DFT-r2SCAN predicts that VCrRu (Amm2) has a plasma frequency of 3.85 eV, a rms Fermi velocity of 3.36 ×10⁵ m/s, a resistivity times mean free path of 13.1 ×10⁻¹⁶ Ω m², a lowest plasma frequency of 2.87 eV, a highest plasma frequency of 4.37 eV and a resistivity times mean free path along best axis of 9.84 ×10⁻¹⁶ Ω m².

r2SCAN+rVV10 predicts that La₅Zr₂S₁₂ (C2/m) has a plasma frequency of 1.12 eV, a rms Fermi velocity of 1.28 ×10⁵ m/s, a resistivity times mean free path of 59.7 ×10⁻¹⁶ Ω m², a lowest plasma frequency of 0.56 eV, a highest plasma frequency of 1.63 eV and a resistivity times mean free path along best axis of 33.4 ×10⁻¹⁶ Ω m².

r2SCAN+rVV10 gives Ba₂AsSe₄ (P2₁/m) a plasma frequency of 1.40 eV, a rms Fermi velocity of 2.52 ×10⁵ m/s, a resistivity times mean free path of 67.9 ×10⁻¹⁶ Ω m², a lowest plasma frequency of 0.53 eV, a highest plasma frequency of 1.75 eV and a resistivity times mean free path along best axis of 44.3 ×10⁻¹⁶ Ω m².

DFT-r2SCAN predicts that Cu₂Au₃In (Cmmm) has a plasma frequency of 8.01 eV, a rms Fermi velocity of 11.8 ×10⁵ m/s, a resistivity times mean free path of 9.23 ×10⁻¹⁶ Ω m², a lowest plasma frequency of 7.93 eV, a highest plasma frequency of 8.16 eV and a resistivity times mean free path along best axis of 8.77 ×10⁻¹⁶ Ω m².

DFT-r2SCAN gives SrYb₂(PO₄)₂·2H₂O (C2/m) a plasma frequency of 0.74 eV, a rms Fermi velocity of 1.31 ×10⁵ m/s, a resistivity times mean free path of 270 ×10⁻¹⁶ Ω m², a lowest plasma frequency of 0.66 eV, a highest plasma frequency of 0.81 eV and a resistivity times mean free path along best axis of 209 ×10⁻¹⁶ Ω m².

DFT-r2SCAN gives NdZn11 (I41/amd) a plasma frequency of 3.78 eV, a rms Fermi velocity of 6.10 ×10⁵ m/s, a resistivity times mean free path of 23.1 ×10⁻¹⁶ Ω m², a lowest plasma frequency of 3.54 eV, a highest plasma frequency of 4.22 eV and a resistivity times mean free path along best axis of 19.8 ×10⁻¹⁶ Ω m².

DFT-r2SCAN gives BaRuIrSi₂ (I4̄m2) a plasma frequency of 3.61 eV, a rms Fermi velocity of 5.54 ×10⁵ m/s, a resistivity times mean free path of 21.4 ×10⁻¹⁶ Ω m², a lowest plasma frequency of 3.12 eV, a highest plasma frequency of 4.44 eV and a resistivity times mean free path along best axis of 13.8 ×10⁻¹⁶ Ω m².

r2SCAN+rVV10 gives K₂Cd₃SnP₄ (Cm) a plasma frequency of 0.49 eV, a rms Fermi velocity of 2.66 ×10⁵ m/s, a resistivity times mean free path of 616 ×10⁻¹⁶ Ω m², a lowest plasma frequency of 0.12 eV, a highest plasma frequency of 0.64 eV and a resistivity times mean free path along best axis of 374 ×10⁻¹⁶ Ω m².

DFT-r2SCAN predicts that YInSn₂ (P4/mmm) has a plasma frequency of 6.86 eV, a rms Fermi velocity of 10.5 ×10⁵ m/s, a resistivity times mean free path of 11.7 ×10⁻¹⁶ Ω m², a lowest plasma frequency of 6.84 eV, a highest plasma frequency of 6.89 eV and a resistivity times mean free path along best axis of 11.7 ×10⁻¹⁶ Ω m².

DFT-r2SCAN predicts that La₂Au₃ZnGa₄ (P4̄m2) has a plasma frequency of 4.89 eV, a rms Fermi velocity of 6.81 ×10⁵ m/s, a resistivity times mean free path of 14.5 ×10⁻¹⁶ Ω m², a lowest plasma frequency of 3.99 eV, a highest plasma frequency of 5.29 eV and a resistivity times mean free path along best axis of 12.5 ×10⁻¹⁶ Ω m².

DFT-r2SCAN gives FePd₉Bi₂ (P4/mmm) a plasma frequency of 2.41 eV, a rms Fermi velocity of 2.77 ×10⁵ m/s, a resistivity times mean free path of 27.7 ×10⁻¹⁶ Ω m², a lowest plasma frequency of 2.21 eV, a highest plasma frequency of 2.50 eV and a resistivity times mean free path along best axis of 26.6 ×10⁻¹⁶ Ω m².

DFT-r2SCAN gives NbV₂B₄ (Immm) a plasma frequency of 4.86 eV, a rms Fermi velocity of 4.77 ×10⁵ m/s, a resistivity times mean free path of 10.4 ×10⁻¹⁶ Ω m², a lowest plasma frequency of 4.57 eV, a highest plasma frequency of 5.26 eV and a resistivity times mean free path along best axis of 8.54 ×10⁻¹⁶ Ω m².